- NaAgCl₂ [P4/mmm, No. 123], superlattice with a 3 + 3 repeat: PBEsol formation energy -1.12 eV per atom
- Sc₂TaVAl₂As₂ [Pm, No. 6], superlattice with a 2 + 2 repeat: PBEsol formation energy -0.46 eV per atom
- NbMoCSi [P3m1, No. 156]: LDA (remark: doubtful: it includes the strain energy of another functional's geometry) formation energy -0.24 eV per atom
- SnPbSi2Ge4 [P3m1], 1 + 1 superlattice: PET-OMAD-S (machine-learned potential) formation energy 0.17 eV per atom
- InGaAlAs2Sb [Pmm2], 1 + 1 superlattice: PBE formation energy -0.24 eV per atom
- Cs₄LiAgBi₂ [C2/m, No. 12], superlattice with a 1 + 1 repeat: PBE formation energy -0.39 eV per atom
- YAuSn [P6₃mc, No. 186]: r2SCAN formation energy -0.93 eV per atom
- Fe₂Pt₄CuNi [P4/mmm, No. 123], superlattice with a 1 + 1 repeat: r2SCAN (remark: not the ground state; doubtful: it includes the strain energy of another functional's geometry) formation energy -0.28 eV per atom
- GaNiZn₂Sb₂ [P4̄m2, No. 115], superlattice with a 2 + 2 repeat: PBEsol formation energy -0.03 eV per atom
- ZrSnS₂SeTe [P3m1, No. 156], superlattice with a 2 + 2 repeat: PBE+D3(BJ) formation energy -0.85 eV per atom
- Hf2PtGa [Pmmm]: LAK (remark: doubtful: it includes the strain energy of another functional's geometry) formation energy -0.67 eV per atom
- AgCu₃Ni₂Sn₂ [Pmm2, No. 25]: r2SCAN formation energy 0.05 eV per atom
- HfVO4 [I-4m2]: PBE (remark: doubtful: it includes the strain energy of another functional's geometry) formation energy -2.90 eV per atom
- CsRbO₂ [Pmmn, No. 59], superlattice with a 3 + 3 repeat: PBE (remark: doubtful: it includes the strain energy of another functional's geometry) formation energy -0.92 eV per atom
- Cu4TiS4 [I-42m]: PBE formation energy -0.62 eV per atom
- Cu₂ScAlO₄ [P3̄m1, No. 164], superlattice with a 1 + 1 repeat: MACE-MPA-0 (machine-learned potential) formation energy -2.29 eV per atom
- Cs₂AgAuO₂ [C2/m, No. 12], superlattice with a 1 + 1 repeat: PBEsol formation energy -0.83 eV per atom
- Zn₂SeS [Cm, No. 8]: PBEsol formation energy -0.73 eV per atom
- Hf₃Ta₃Ti₂ [Pmma, No. 51], superlattice with a 2 + 2 repeat: PBE formation energy 0.13 eV per atom
- Ba₂CuO₂Br [R3̄m, No. 166]: MACE-MPA-0+D3(BJ) (machine-learned potential) formation energy -2.21 eV per atom
- CdHgZn₂Se₂Te₂ [Pmm2, No. 25], superlattice with a 2 + 2 repeat: PET-OMat-S+D3(BJ) (machine-learned potential) formation energy -0.38 eV per atom
- VWFe₄Al₂ [P4/mmm, No. 123], superlattice with a 1 + 1 repeat: PET-OMat-S (machine-learned potential) formation energy -0.34 eV per atom
- Ba₂SnGeO₆ [P4/mmm, No. 123], superlattice with a 1 + 1 repeat: PBE formation energy -2.02 eV per atom
- ZrTiSiGe [P2₁, No. 4], superlattice with a 2 + 2 repeat: PW91 formation energy -0.74 eV per atom